Simulation summary

1. melt-quenched amorphous tantalum lanthanum hafnium oxide (La/(Ta+La+Hf) = 0.33, Hf/(Ta+La+Hf) = 0.28): r2SCAN+rVV10 (remark: a learned potential made the glass) electronic dielectric constant 4.23, static dielectric constant 20.4
2. melt-quenched amorphous HfLaScON (21.2 at.% Hf, 12.1 at.% La, 8.3 at.% Sc, 29.2 at.% O and 29.2 at.% N): r2SCAN+rVV10 (remark: a learned potential made the glass) harmonic heat capacity (100 K) 0.133 J/(g K), harmonic heat capacity (150 K) 0.192 J/(g K), harmonic heat capacity (200 K) 0.237 J/(g K), harmonic heat capacity (250 K) 0.269 J/(g K), harmonic heat capacity (300 K) 0.292 J/(g K), harmonic heat capacity (400 K) 0.321 J/(g K)
3. amorphous Zr45Sc29Ta19Mg7 oxide: r2SCAN+rVV10 (remark: a learned potential made the glass) mean Born charge (Mg) 2.23 e, mean Born charge (O) -2.50 e, mean Born charge (Sc) 3.89 e, mean Born charge (Ta) 5.95 e, mean Born charge (Zr) 5.14 e
4. amorphous Al50Hf50 oxynitride with 18% N: r2SCAN+rVV10 (remark: a learned potential made the glass) harmonic heat capacity (100 K) 0.132 J/(g K), harmonic heat capacity (150 K) 0.206 J/(g K), harmonic heat capacity (200 K) 0.269 J/(g K), harmonic heat capacity (250 K) 0.319 J/(g K), harmonic heat capacity (300 K) 0.357 J/(g K), harmonic heat capacity (400 K) 0.408 J/(g K)